We ran r2SCAN on Si (110) with a PtSi overlayer, with H segregated at the interface and found that its interface energy is 0.78 J/m2.